Within DFT (r2SCAN), a V_O–F pair near the SiO2/GaN(1-100) heterointerface (a-SiO2 side of interface 1, d = 0.7 Å) (remark: one site in one model; not checked against measurements) is found to have a fluorine binding energy relative to the interstitial 3.2 Å inside amorphous SiO2, with the Fermi level at the GaN valence band maximum (positive if bound) of 4.92 eV, an E_bind(F) referenced to F interstitial 3.2 Å deep in a-SiO2, E_F = (E_V + E_C)/2 of GaN, positive for binding of 3.22 eV and a binding energy of F relative to an interstitial F 3.2 Å into the amorphous SiO2, E_F at the conduction-band minimum of GaN (positive = bound) of 0.86 eV.